DFT results

CsCrP2S7 [C2]; r2SCAN and HSE06; elastic constant (C46): -0.4 GPa
Bi2Sb2Te3Se3 [R3m]; r2SCAN+rVV10 and r2SCAN; elastic constant (C11): 81.7 GPa; elastic constant (C12): 21.6 GPa; elastic constant (C13): 18.7 GPa; elastic constant (C33): 34.0 GPa; elastic constant (C44): 17.1 GPa; elastic constant (C14): 8.9 GPa
CdBeGe2As4 [I-4]; r2SCAN meta-GGA; mean static permittivity: 14.7; mean polar phonon: 32 meV; mean phonon: 25 meV
HfZrGa [Fmmm]; r2SCAN meta-GGA; highest phonon frequency: 230 cm-1; mean phonon frequency: 141 cm-1; Debye temperature of the mean phonon frequency: 271 K; widest phonon gap: 0 cm-1; zero point energy: 26.3 meV/atom; isochoric specific heat at 298 K: 0.211 J/(g K)